Compound, System, Method, Remark, Result
polar orthorhombic (Pca21) ZrO2 with Si on 6.25% of the cation sites and uncompensated vacancies on 1.56% of the O sites, "stress-free, one quasi-random Zr30Si2O63 cell, uniform polarization reversal through the tetragonal structure", HSE06 on r2SCAN+rVV10 geometries, -, calculated band gap (at the transition state) 1.93 eV
"HfO2 in the monoclinic P21/c structure with 1.56% O-site vacancies, uncompensated", "Hf32O63 periodic cell, no epitaxial constraint, relaxed lattice", HSE06 on r2SCAN+rVV10 geometries, not checked against measurements, calculated band gap (counting any defect levels) 2.67 eV
cubic rocksalt (B1) Al0.67Sc0.33N with 16.7% gadolinium substitution on the cation sublattice, "fully relaxed, single Al24Sc16Gd8N48 SQS", HSE06 on r2SCAN+rVV10 geometries, this method missed its lab check; 4f levels left out, calculated band gap (counting any defect levels) 1.75 eV
polar o-HfO2 with 12.5% of the cations replaced by La and 3.12% of the O sites left vacant as compensation, "fully relaxed, single Hf28La4O62 SQS", DFT-HSE06, not checked against measurements; the polar phase is strongly distorted, calculated band gap (counting any defect levels) 5.66 eV
polar o-Hf0.5Zr0.5O2 with 12.5% of the cations replaced by Sc and 3.12% of the O sites left vacant as compensation, "(111) layer biaxially strained by -2%, one Hf14Zr14Sc4O62 quasirandom cell, no configurational averaging", DFT (LDA), not checked against measurements; the polar phase is strongly distorted, calculated band gap (counting any defect levels) 3.71 eV
tetragonal (P42/nmc) HfO2 with Ca on 3.12% of the cation sites and compensating vacancies on 1.56% of the O sites, "clamped to the polar phase's (001) plane at -1% biaxial strain, in its own lowest orientation, one quasi-random Hf31CaO63 cell", DFT (LDA), not checked against measurements, calculated band gap (counting any defect levels) 4.11 eV
antipolar Pbca-Hf0.5Zr0.5O2 with 3.12% of the host cations replaced by magnesium and 1.56% of the oxygen sites left vacant to compensate, "polar-phase (111) in-plane lattice, ε∥ = +2%, this phase in its lowest-energy epitaxial orientation, single quasirandom Zr16Hf15MgO63 supercell", HSE06 on r2SCAN+rVV10 geometries, not checked against measurements, calculated band gap (counting any defect levels) 5.35 eV
monoclinic (P21/c) ZrO2 with Nb on 12.5% of cation sites and N on 6.25% of anion sites, "fully relaxed, single Zr28Nb4O60N4 SQS", DFT-PBEsol, not checked against measurements, calculated band gap (counting any defect levels) 2.75 eV
180° DW on (21-30) in wurtzite-type InN, "stepped IDB* (a kink each 2½ cells), propagating through movement of those kinks, under +2% c-plane biaxial strain", r2SCAN+rVV10, not checked against measurements; one structure has almost no gap; small changes of the gap are unreliable, "calculated band gap (of a single domain, on the supercell's k-mesh) 0.12 eV; calculated band gap (with the walls, on the supercell's k-mesh) 0.01 eV; valence band edge relative to a single domain's 0.08 eV; conduction band edge relative to a single domain's -0.02 eV"
5-layer stack of BN in Ab Bc Ab Bc Ca stacking, "stacking sequence read from the bottom up, capital letters denote anions", HSE06 on r2SCAN+rVV10 geometries, not checked against measurements, calculated band gap 5.56 eV
polar o-phase of ZrO2 (Pca2₁), "(111) film, +3% biaxial strain, lowest-barrier unconstrained switching path found, 32 f.u.", HSE06 on r2SCAN+rVV10 geometries, -, calculated band gap (at the transition state) 5.73 eV
"La/Ta co-substituted Pca2₁ Hf0.5Zr0.5O2 (La on 6.25% of cation sites, Ta on 6.25% of cation sites)", "(001) layer biaxially strained by -2%, one Hf14Zr14La2Ta2O64 quasirandom cell, no configurational averaging", DFT-PBEsol, not checked against measurements, calculated band gap (counting any defect levels) 3.61 eV